Calculated properties

orthorhombic B₅Sc₃Si (Cmcm, orthorhombic) (element: Si) was studied in r²SCAN, where its surface energy of the most stable facet and termination equals 0.47 J/m², its work function ϕ of the energetically favoured termination of the easiest-to-form crystal face equals 5.17 eV and its Si fraction of the lowest-energy surface in top view equals 93 %. hexagonal Cs₂IrLa₄Si₁₁ (P-6m2, hexagonal) was studied in r²SCAN, where its surface energy of the most stable facet and termination equals 0.30 J/m². Within r²SCAN, orthorhombic Al₅CsIr₈Pt₄Sc₉Te₂ (Pmmm, orthorhombic) is found to have a surface energy of the most stable facet and termination of 0.27 J/m². Within r2SCAN+rVV10, orthorhombic As₆BaLa₇STe (Pmmm, orthorhombic) is found to have a surface energy of the most stable facet and termination of 0.52 J/m² and a work function ϕ of the energetically favoured termination of the easiest-to-form crystal face of 1.32 eV. Within r²SCAN, tetragonal Rh₂TcTi₃ (P4/mmm, tetragonal) is found to have a surface energy of the most stable facet and termination of 1.84 J/m² and a work function ϕ of the energetically favoured termination of the easiest-to-form crystal face of 4.38 eV. monoclinic NiPdSi₂ (P2₁/m, monoclinic) was studied in r²SCAN, where its surface energy of the most stable facet and termination equals 1.41 J/m², its work function ϕ of the energetically favoured termination of the easiest-to-form crystal face equals 4.59 eV and its Pd fraction of the lowest-energy surface in top view equals 23 %. Within r²SCAN, tetragonal LaN₁₆Sc₁₂Zr₃ (I4/mmm, tetragonal) is found to have a surface energy of the most stable facet and termination of 0.80 J/m² and a work function ϕ of the energetically favoured termination of the easiest-to-form crystal face of 1.33 eV. Within r²SCAN, hexagonal calcium digermanide (CaGe₂) (P6₃mc, hexagonal) is found to have a surface energy of the most stable facet and termination of 0.79 J/m² and a work function ϕ of the energetically favoured termination of the easiest-to-form crystal face of 3.79 eV. Within r²SCAN, Ca5Y4Ge10 (Cmmm) is found to have a surface energy of the most stable facet and termination of 0.38 J/m² and a work function ϕ of the energetically favoured termination of the easiest-to-form crystal face of 2.13 eV. Within r²SCAN, rhombohedral Al₁₄RbTe₂Th₆Y₂ (R-3m, rhombohedral) is found to have a surface energy of the most stable facet and termination of 0.42 J/m² and a work function ϕ of the energetically favoured termination of the easiest-to-form crystal face of 1.14 eV. Within r2SCAN+rVV10, RbLa2ThSb2Te2 (R-3m) is found to have a surface energy of the most stable facet and termination of 0.49 J/m². tetragonal BaHfN₅O₃Ti₅ (I4/mmm, tetragonal) was studied in r²SCAN, where its surface energy of the most stable facet and termination equals 0.57 J/m² and its work function ϕ of the energetically favoured termination of the easiest-to-form crystal face equals 0.87 eV.